First-principles data

With r2SCAN, we obtain for IrRu (R-3m) a formation energy of -0.01 eV atom⁻¹. With HSE06, we obtain for InGa4N3As2 (#160) a formation energy of -0.09 eV atom⁻¹.